Crystal	Space group	Case	Method	Result
TiVAl2	No. 123	-	r2SCAN+rVV10	heat of formation -0.35 eV per atom
MgSc4PdCu2	No. 166	(11-20) facet, 9.3 Å film	DFT-r2SCAN	N(E) within ~0.2 eV of EF 0.860 states/eV per atom
Ta2Nb2CN3	P-3m1	O substituting for N (next to 6 Ta), 8.33% O	DFT-PBEsol	N(E) within ~0.4 eV of EF 0.350 states/eV per atom
HfNi4Au	No. 216	neutral vacant Ni site (Vac_Ni), 24-atom cell	DFT-r2SCAN	average outward breathing displacement of the defect's nearest neighbours -0.033 Å; maximum host-atom displacement 0.039 Å